- elementary step SiF2I* → SiFI* + F* on the Ni-terminated (100) surface of δ-Ni2Si (axes b < a < c): harmonic transition-state theory on r2SCAN+rVV10//rev-vdW-DF2 (remark: the same calculation in rev-vdW-DF2 missed its lab check on barriers; a bond is so stretched that an adsorbate may be little more than its pieces) log10 of the forward rate constant in s⁻¹ (200 °C) -1.8, log10 of the forward rate constant in s⁻¹ (300 °C) 0.8, log10 of the forward rate constant in s⁻¹ (400 °C) 2.5
- clean Pt(111), one impact of a neutral 6.8 eV Xe atom, snapshot at maximum force on the projectile, 30° off normal, 0 K slab, initial line of flight 1.11 and 1.77 Å from two outermost-layer Pt atoms: r²SCAN (remark: not checked against measurements; one trajectory, not a mean) potential energy (relative to the slab at rest and the projectile far away) 3.93 eV